{"formula": "a regular Al-O bond near the interface of amorphous Al2O3 on amorphous InGaZn4O7", "case": "0.9 Å into the amorphous Al2O3 from interface 1, total charge 0, reaction: Al-O + H2 → Al-H + H-O", "xc": "HSE06 + transition-state theory with a kT/h prefactor", "remark": "one path at one site in one model; not checked against measurements", "log10 of the zero-point-corrected reverse rate per second (at 125 °C)": 8.2, "log10 of the zero-point-corrected reverse rate per second (at 400 °C)": 10.4}
{"formula": "TaZn₂", "sg": "P6₃/mmc", "case": "DFT-r2SCAN optimised crystal structure", "xc": "r²SCAN with spin–orbit coupling", "mean Fermi velocity [×10⁵ m/s]": 3.97}
{"formula": "indium zinc oxide (amorphous, 1 In per 3 Zn)", "case": "In atom (bonded to 5 O at 2.03 to 2.35 Å), quenched sample no. 4, free of defects", "xc": "r²SCAN", "remark": "such values missed their lab check, which had only other elements; a learned potential made the glass", "quadrupole coupling C_Q of ¹¹⁵In [MHz]": 285, "field-gradient asymmetry η": 0.51}
{"formula": "HfZrO4", "sg": "Cmmm", "case": "N on O's site, on the 4g site with 1 Hf + 2 Zr neighbours at a mean 2.10 Å, with the pure elements as reservoirs", "xc": "rev-vdW-DF2 with HSE06 band edges", "remark": "not checked against measurements", "formation energy with Fermi level in mid gap [eV]": 4.50, "most stable charge with Fermi level in mid gap [e]": -1}
{"formula": "Mo", "sg": "Im-3m", "case": "interstitial C, most stable site, C next to 6 Mo, C taken from diamond", "xc": "PBEsol on rescaled r²SCAN geometries", "remark": "the same calculation in r2SCAN missed its lab check on heats of solution", "solution energy (without zero-point energy) [eV]": 1.33}
{"formula": "zincblende GeSi", "sg": "F-43m", "case": "point defect Rh_Si", "xc": "G0W0 from r²SCAN + r²SCAN relaxation energies", "remark": "less sure for a partly filled d or f shell; not converged with the cell's size; not checked against measurements", "transition level above valence band (+1/0) [eV]": 0.46, "transition level above valence band (0/-1) [eV]": 0.97}
{"formula": "W (110), bare", "case": "reaction Zr(NMe2)4 → C8H23N4Zr* + H* (by C-H scission; Zr(NMe2)4 = tetrakis(dimethylamido)zirconium) at a full inhibitor layer of bis(dimethylamino)dimethylsilane (bound by SiMe2(NMe2)2 → SiC4H12N* + C2H6N*; 1.3 per nm²), slab cell with a surface area of 1.48 nm²", "xc": "r²SCAN+rVV10", "remark": "not checked against measurements", "transition-state energy (relative to the separated reactants) [eV]": 0.71, "activation barrier (from the adsorbed state) [eV]": 1.51, "shift of the transition-state energy by the inhibitor (inhibited less uninhibited surface, each at its best site) [eV]": 4.49}
{"formula": "Tl-doped Si (Fd-3m, 3.12 at.% substitutional Tl, 1.5×10²¹ cm⁻³)", "case": "periodically doped with neutral impurities, r2SCAN cell parameters from before doping, excluding SOC", "xc": "TASK on r²SCAN geometries", "remark": "the same calculation in HSE06 missed its lab check", "calculated change in the band gap (undoped host with as many holes in jellium) [eV]": 0.034, "optical effective mass (undoped host with as many holes in jellium) [m_e]": 0.363, "unscreened plasma energy (undoped host with as many holes in jellium) [eV]": 2.42}
{"formula": "RuH₂(PF₃)₄/RuAl(100) (Al-terminated)", "xc": "rev-vdW-DF2", "remark": "some starts fell apart, so it may be short-lived", "longest Ru-P bond length within the adsorbate [Å]": 2.26, "longest F-P bond length within the adsorbate [Å]": 1.58, "longest Ru-H bond length within the adsorbate [Å]": 1.72}
{"formula": "single Rh adatom at an Cu-substituted B-type step of Rh(111), with every second edge atom replaced by Cu", "xc": "transition-state theory on r²SCAN+rVV10 with PBEsol's prefactor", "remark": "this method missed its lab check on barriers; the adatom is metastable, as it's lower once it enters or rearranges the surface; the slab's magnetism may be an artefact; the added element's arrangement is assumed", "rate per path of hopping along the step's foot (25 °C) [s⁻¹]": 1800, "rate per path of hopping along the step's foot (100 °C) [s⁻¹]": 110000, "rate per path of hopping along the step's foot (250 °C) [s⁻¹]": 1.3e+07, "rate per path of hopping along the step's foot (400 °C) [s⁻¹]": 1.8e+08}
{"formula": "hydroxylated (0001) surface of α-Al₂O₃ with a bridging OH density of 15.3 nm⁻²", "case": "N atom (in C4H12NSi; bonded to H, C and Si; accepting an H bond from O) of the adsorbed product of the step O-H* + SiH2(NHtBu)2 → O-SiH2(NHtBu)* + tBuNH2, at a coverage of 0.73/nm²", "xc": "r²SCAN ΔSCF on r²SCAN+rVV10 geometries", "remark": "its lab check passed, but had no case like this; the product may have lower forms", "core-level N 1s binding energy (from the vacuum level of the adsorbate-free surface, calibrated to one measured line) [eV]": 402.68}
{"formula": "wurtzite GaN co-doped with Sr (4.17% of cation sites) and Ti (4.17% of cation sites)", "case": "σ = 0, monodomain, single SQS configuration, Ga₄₄Sr₂Ti₂N₄₈", "xc": "DFT-LDA", "remark": "not checked against measurements", "piezoelectric constant e33 [C/m²]": 0.87, "piezoelectric constant e31 [C/m²]": -0.43, "piezoelectric constant e15 [C/m²]": -0.32, "piezoelectric constant e31,f of a clamped film [C/m²]": -0.69}
{"formula": "tetragonal (P42/nmc) HfO2 with Y on 18.8% of the cation sites and compensating vacancies on 4.69% of the O sites", "case": "stress-free, one quasi-random Hf26Y6O61 cell", "xc": "r²SCAN", "remark": "not checked against measurements; the tetragonal cell is distorted, and is tetragonal only on average; nearer to cubic than to tetragonal", "mean optical permittivity": 4.55}
{"formula": "gaseous SiI(CH3)3", "xc": "PBE0-D3(BJ)", "C-H distance [Å]": 1.09, "Si-C distance [Å]": 1.86, "Si-I distance [Å]": 2.48}
{"formula": "reaction Si2H6* + Cl* → SiH3SiH2* + HCl* on Mo/Si-terminated tetragonal MoSi2(110)", "xc": "harmonic transition-state theory on rev-vdW-DF2", "remark": "this method missed its lab check on barriers; an adsorbate has partly split", "log10 of the forward rate constant in s⁻¹ (200 °C, per site at unit coverages)": 1.5, "log10 of the forward rate constant in s⁻¹ (300 °C, per site at unit coverages)": 3.5, "log10 of the forward rate constant in s⁻¹ (400 °C, per site at unit coverages)": 4.9, "log10 of the backward rate constant in s⁻¹ (300 °C, per site at unit coverages)": 10.6}
{"formula": "TiSi", "sg": "Pnma", "case": "titanium–silicon divacancy", "xc": "RPBE + transition-state theory with r²SCAN vibrations", "remark": "the same calculation in r2SCAN missed its lab check on diffusion in compounds", "log10 of the defect's own diffusion coefficient in cm²/s at 300 °C (along a)": -16.3}